## β-Ta2N(0001)/bcc W(111), fit 3
r2SCAN+rVV10 results
work of interfacial separation: 5.08 J m⁻²
minimum atom–atom distance between film and substrate: 2.53 Å
contact potential difference Φ(Ta2N) − Φ(W): 0.804 eV

## P-6m2 WC(11-20) on R-3m LiPb(11-20)
r2SCAN+rVV10 results
work of interfacial separation: 2.37 J m⁻²
minimum atom–atom distance between film and substrate: 2.07 Å
contact potential difference Φ(WC) − Φ(LiPb): 0.956 eV